Calculated properties

Task: estimate the r2SCAN+rVV10 result for the Cr/o-ZrO2/Cr stack in short circuit ((001)-oriented Pca2_1 film, (110)-oriented metal) (single-domain ferroelectric 8 cation planes thick, misfit taken up by straining bcc Cr, abrupt interfaces, taking P = 0 for cubic fluorite) (remark: not checked against measurements).
Answer: out-of-plane polarization at the film center normalized to the bulk value 95 %

Task: estimate the r2SCAN+rVV10 result for a short-circuited RuAl/PbTiO3/RuAl (001) heterostructure with Ru-terminated RuAl and with PbTiO3 in the tetragonal P4mm phase (thickness 16 cation planes, TiO2 at the lower interface and PbO at the upper, CsCl-type RuAl electrodes at the film's in-plane lattice constant, abrupt interfaces, one domain, P↑ pointing at the top interface) (remark: not checked against measurements; the electrode is strained by up to 8.0%).
Answer: out-of-plane polarization at the film center normalized to the bulk value 98 %